We ran rev-vdW-DF2 on the conversion of Ru(acac)2(CO)2* to co-adsorbed Ru(CH3C(O)CHC(CH2)O)(acac)(CO)2* and H* on Ru(10-15) covered beforehand with 4.1 CH3 per nm² (1.69 nm² cell, acac: acetylacetonate) (remark: this method missed its lab check on clean surfaces' barriers; it binds differently on the clean surface) and found that its ETS(covered) − ETS(clean), both relative to the gas phase is 1.26 eV.
We ran optB88-vdW//rev-vdW-DF2 on Ir(acac)3(ads) → Ir(acac)2(ads) + acac(ads) on acac-precovered Ir(211) (1.1 acac/nm²) (1.82 nm² cell, acac: acetylacetonate) (remark: the same calculation in rev-vdW-DF2 missed its lab check on clean surfaces' barriers; DFT didn't follow the whole path; the clean surface's value is doubtful; it binds differently on the clean surface) and found that its ETS(covered) − ETS(clean), both relative to the gas phase is 0.37 eV.
When splitting of (CH3)2NNH2* into N(CH3)2* and NH2* on the (110) face of molybdenum with preadsorbed fluorine at 10.7 × 10¹⁴ cm⁻² (1.12 nm² of surface per periodic cell) is calculated with RPBE//rev-vdW-DF2 (remark: the layer has a lower arrangement that the search missed; the layer rearranges into a higher form than its reference, and a lower one may exist), the ETS(covered) − ETS(clean), both relative to the gas phase is 0.15 eV.